- Mg-Y-Pd compound MgYPd<sub>2</sub> (P4/mmm), (110) face, d<sub>slab</sub> = 9.5 Å: LDA electronic density of states near the Fermi level (within about 0.2 eV) 0.432 states/eV per atom